Computed values

According to Boltzmann equation in r2SCAN, La3Ga2AlCr2O12 (P1, #1) (remark: without scattering by spins) has a κ_L anisotropy (max/min) at room temperature from the r²SCAN phonon BTE of 1.21, a lattice thermal conductivity along the least conductive direction at room temperature (r2SCAN) of 3.50 W/mK and a Tr(κ_L)/3 at room temperature from DFT (r2SCAN) and the Boltzmann transport equation of 3.89 W/mK.